{"compound": "Ba₅B₃O₉Cl", "space_group": "C222₁, No. 20", "method": "r2SCAN meta-GGA", "NLO coefficient d_powder [pm/V]": 0.49, "max. d_SHG (all polarizations parallel) [pm/V]": 0.67, "Miller δ [pm/V]": 0.054}
{"compound": "rubidium tetraperoxotantalate", "space_group": "I4̄2m, No. 121", "method": "r2SCAN meta-GGA", "NLO coefficient d_powder [pm/V]": 0.54, "max. d_SHG (all polarizations parallel) [pm/V]": 0.73, "Miller δ [pm/V]": 0.128}
{"compound": "AuAgY₂S₄", "space_group": "P6̄m2, No. 187", "method": "r2SCAN meta-GGA", "NLO coefficient d_powder [pm/V]": 0.28, "max. d_SHG (all polarizations parallel) [pm/V]": 0.41, "Miller δ [pm/V]": 0.003}
{"compound": "NaVO2F2", "space_group": "P21", "method": "r2SCAN meta-GGA", "NLO coefficient d_powder [pm/V]": 15.8, "max. d_SHG (all polarizations parallel) [pm/V]": 37.1, "Miller δ [pm/V]": 1.508}
{"compound": "4H-ZnSe", "space_group": "P63mc", "method": "r2SCAN meta-GGA", "NLO coefficient d_powder [pm/V]": 13.1, "max. d_SHG (all polarizations parallel) [pm/V]": 25.4, "Miller δ [pm/V]": 0.085}
{"compound": "aluminate sodalite Al₆Cd₄O₁₂S", "method": "r2SCAN meta-GGA", "NLO coefficient d_powder [pm/V]": 0.68, "max. d_SHG (all polarizations parallel) [pm/V]": 0.93, "real part of the refractive index": 1.753, "Miller δ [pm/V]": 0.077}
{"compound": "ordered Sn₀.₅Si₀.₅Se₂", "space_group": "P4̄2c, No. 112", "method": "r2SCAN meta-GGA", "NLO coefficient d_powder [pm/V]": 20.4, "max. d_SHG (all polarizations parallel) [pm/V]": 27.9, "Miller δ [pm/V]": 0.099}
{"compound": "BaInBF₆", "space_group": "P1, No. 1", "method": "r2SCAN meta-GGA", "NLO coefficient d_powder [pm/V]": 1.79, "max. d_SHG (all polarizations parallel) [pm/V]": 4.28, "Miller δ [pm/V]": 0.470}
{"compound": "Lu2Si2O7", "space_group": "P43212", "method": "r2SCAN meta-GGA", "NLO coefficient d_powder [pm/V]": 0.00, "max. d_SHG (all polarizations parallel) [pm/V]": 0.00}
{"compound": "ZnTeO₄", "space_group": "Pnc2, No. 30", "method": "r2SCAN meta-GGA", "NLO coefficient d_powder [pm/V]": 6.06, "max. d_SHG (all polarizations parallel) [pm/V]": 7.20, "Miller δ [pm/V]": 0.139}
{"compound": "NaMg₃Al₆Si₆O₃₁B₃H₄", "space_group": "R3m, No. 160", "method": "r2SCAN meta-GGA", "NLO coefficient d_powder [pm/V]": 0.30, "max. d_SHG (all polarizations parallel) [pm/V]": 0.53, "Miller δ [pm/V]": 0.070}
{"compound": "Ca₄HoO₁₀B₃", "space_group": "Cm, No. 8", "method": "r2SCAN meta-GGA", "NLO coefficient d_powder [pm/V]": 1.45, "max. d_SHG (all polarizations parallel) [pm/V]": 2.17, "Miller δ [pm/V]": 0.175}
{"compound": "InCuSiS₄", "space_group": "I4̄, No. 82", "method": "r2SCAN meta-GGA", "NLO coefficient d_powder [pm/V]": 37.6, "max. d_SHG (all polarizations parallel) [pm/V]": 51.3, "Miller δ [pm/V]": 0.265}
{"compound": "Ag₃SiF₇", "space_group": "Cm, No. 8", "method": "r2SCAN meta-GGA", "NLO coefficient d_powder [pm/V]": 2.49, "max. d_SHG (all polarizations parallel) [pm/V]": 5.82, "Miller δ [pm/V]": 0.405}
{"compound": "Mg2ZnMoO6", "space_group": "R3", "method": "r2SCAN meta-GGA", "NLO coefficient d_powder [pm/V]": 8.70, "max. d_SHG (all polarizations parallel) [pm/V]": 12.0, "Miller δ [pm/V]": 0.240}
{"compound": "cesium molybdenyl iodate", "space_group": "Pna2₁, No. 33", "method": "r2SCAN meta-GGA", "NLO coefficient d_powder [pm/V]": 6.93, "max. d_SHG (all polarizations parallel) [pm/V]": 12.7, "Miller δ [pm/V]": 0.323}